DFT results

Compound & Symmetry & Case & Theory & Remark & Result \\
\hline
Co$_5$Pd$_3$ & I4/mmm & nickel-for-cobalt substitution (Ni$_{\mathrm{Co}}$) (next to 8 Co and 4 Pd), 20% Ni & HSE06 & - & density of states within about 0.4 eV of the Fermi level 0.394 states/eV per atom; spin polarisation near the Fermi level -48.70 %; net spin moment of the cell 10.21 μB; largest spin moment on one atom 2.283 μB \\
Ni$_6$GeTe$_2$ & I4mm & selenium-for-tellurium substitution (Se$_{\mathrm{Te}}$) (8-fold site), 1 in 8 & r2SCAN & - & density of states within about 0.4 eV of the Fermi level 0.646 states/eV per atom \\
Ta$_4$Cr$_3$ & P6/mmm & neutral tantalum vacancy (V$_{\mathrm{Ta}}$) (14-fold site), 28-atom cell & MS0 & - & density of states within about 0.4 eV of the Fermi level 0.849 states/eV per atom \\
Sr2MnFeO6 & P4/mmm & - & r2SCAN & - & density of states within about 0.4 eV of the Fermi level 0.119 states/eV per atom; largest spin moment on one atom 3.263 μB \\
Au6Cu5 & Immm & - & PBEsol & - & density of states within about 0.4 eV of the Fermi level 0.282 states/eV per atom; shear modulus (Hill average) 39.23 GPa; Young's modulus (Hill average) 108.4 GPa; Poisson's ratio (Hill average) 0.382; longitudinal speed of sound in a polycrystal 3.678 km/s; transverse speed of sound in a polycrystal 1.610 km/s \\
La$_4$HfAs$_5$ & I4 & tin-for-arsenic substitution (Sn$_{\mathrm{As}}$) (next to 2 Hf and 4 La), 1 in 15 & OFR2 & - & density of states within about 0.4 eV of the Fermi level 0.228 states/eV per atom \\
La$_4$B$_2$N$_5$ & C2/m & - & PBEsol & - & density of states within about 0.4 eV of the Fermi level 0.142 states/eV per atom \\
V$_3$Mo$_3$Sn$_2$ & R32 & - & HSE06 & - & density of states within about 0.4 eV of the Fermi level 0.393 states/eV per atom \\
GeSi$_3$C & R3m & - & LDA & - & density of states within about 0.4 eV of the Fermi level 0.120 states/eV per atom \\
ordered Hf$_2$BiSb$_{0.5}$P$_{0.5}$ & P$\bar{3}$m1 & zirconium-for-hafnium substitution (Zr$_{\mathrm{Hf}}$) (3-fold site), 25% Zr & HSE06 & - & density of states within about 0.4 eV of the Fermi level 0.245 states/eV per atom \\
Sc$_2$Mn$_3$Al & R$\bar{3}$m & - & MVS & - & density of states within about 0.4 eV of the Fermi level 0.904 states/eV per atom \\
ordered Hf$_{0.75}$Ti$_{0.25}$Se$_{1.5}$Te$_{0.5}$ & P2/m & sulfur-for-tellurium substitution (S$_{\mathrm{Te}}$), 1 in 4 & HSE12s & doubtful: the cells may differ in a second way, such as a distortion that only some of them made, so their differences needn't come from the stated change & density of states within about 0.4 eV of the Fermi level 0.110 states/eV per atom \\
Sc$_8$CN$_3$S$_3$ & R$\bar{3}$m & neutral carbon-on-nitrogen antisite defect (C$_{\mathrm{N}}$), 60-atom cell & PBEsol & - & density of states within about 0.4 eV of the Fermi level 0.350 states/eV per atom \\
manganese(II) nitride & I4/mmm & beryllium-for-manganese substitution (Be$_{\mathrm{Mn}}$) (5-fold site), 1 in 24 & PBEsol & - & density of states within about 0.4 eV of the Fermi level 0.623 states/eV per atom; spin polarisation near the Fermi level 1.07 %; net spin moment of the cell 3.802 μB; largest spin moment on one atom 2.364 μB \\
Ti3Co2Ni2Zn & Cm & - & PBEsol & - & density of states within about 0.4 eV of the Fermi level 0.964 states/eV per atom; spin polarisation near the Fermi level 1.17 %; largest spin moment on one atom 0.292 μB; energy of mixing from Ti3Co4Zn and Ti3Ni4Zn in the R-3m structure 12.81 meV/atom \\
ordered Sn$_{0.25}$Ge$_{0.75}$ & I$\bar{4}$2d & - & vdW-DF-C09 & - & density of states within about 0.4 eV of the Fermi level 0.051 states/eV per atom \\
MoPt9Cu2 & P4/mmm & neutral Pt-on-Cu antisite, 48-atom cell & PBEsol & - & density of states within about 0.4 eV of the Fermi level 0.993 states/eV per atom \\
Y$_6$TaO$_{12}$ & R$\bar{3}$ & sulfur-for-oxygen substitution (S$_{\mathrm{O}}$) (next to 4 Y), 8.33% S & LDA & - & density of states within about 0.4 eV of the Fermi level 0.180 states/eV per atom \\
HfNbCoSi$_2$ & C2/m & - & HSE06 & - & density of states within about 0.4 eV of the Fermi level 0.379 states/eV per atom \\
TaMo$_3$S$_7$Te & P3m1 & neutral interstitial molybdenum (Mo$_{\mathrm{i}}$), 36-atom cell & GAM & - & density of states within about 0.4 eV of the Fermi level 0.280 states/eV per atom \\
TaPtSSe$_3$ & P3m1 & chlorine-for-selenium substitution (Cl$_{\mathrm{Se}}$) (site 3 of 3), 1 in 12 & r²SCAN+D3(BJ) & - & density of states within about 0.4 eV of the Fermi level 0.414 states/eV per atom \\
neptunium monophosphide & Fm$\bar{3}$m & selenium-for-phosphorus substitution (Se$_{\mathrm{P}}$), 6.25% Se & PBEsol & - & density of states within about 0.4 eV of the Fermi level 2.965 states/eV per atom; spin polarisation near the Fermi level 84.78 %; net spin moment of the cell 57.84 μB; largest spin moment on one atom 3.163 μB \\
Pd2AgCu5 & I4/mmm & Ga substituting for Cu (next to 2 Ag, 6 Cu and 4 Pd), 1 in 20 & r²SCAN+rVV10+SOC & - & density of states within about 0.4 eV of the Fermi level 0.294 states/eV per atom \\
TiIrP & Pnma & - & N12 & - & density of states within about 0.4 eV of the Fermi level 0.428 states/eV per atom \\